F-43m phase of BAs with Cd-for-B substitution at 3.12% of the B positions (doping level 1.1×10²¹ cm⁻³), regularly spaced neutral dopants, constrained to the pristine r2SCAN cell, no SO coupling | LAK on r2SCAN geometries (remark: not checked against measurements; its carriers are neither clearly free nor bound) | doping-induced conduction band edge shift (aligned at the host cores): 0.063 eV | CBM spectral weight: 94 % | Cd character of the CBM: 1.8 %